DFT results

## cubic BAs (space group F-43m), Cl on As's site, charge +2
HSE06 results
remark: from a small supercell, whose images affect the defect strongly; rough, as an atom is too loosely held to be harmonic
spring constant for stretching between chlorine and the closest boron atom: -1.4 eV/Å²
bond-stretching force constant between chlorine and its 2nd closest boron atom: -1.4 eV/Å²
k_stretch(Cl–B) for the 3rd–4th nearest B: -2.1 eV/Å²